Calculations on a two-dimensional crystal of PdTaNbSe6 (Cm) (2-layer stack) with LDA yield an average DOS within approximately ±0.2 eV of the Fermi level of 0.161 states/eV per atom.
Calculations on a Ga2AlSb3(1 0 0) slab (Imm2) (slab thickness = 8.7 Å) with PBEsol yield an IP of 4.67 eV.